c-boron nitride(110) surface, film 9.0 angstroms in thickness / PBEsol / ionization energy: 6.70 eV
Hf<sub>4</sub>S<sub>4</sub>TeSe<sub>3</sub>, two-dimensional crystal / PBEsol / ionization energy: 5.32 eV
Sn<sub>3</sub>ZnO<sub>4</sub> (Pmm2), two-dimensional crystal, 1L / HSE06@PBE (remark: doubtful) / ionization energy: 5.57 eV
ZnHgSeTe (R3m), (11-20) surface, 8.6 Å film / HSE06 / ionization energy: 5.74 eV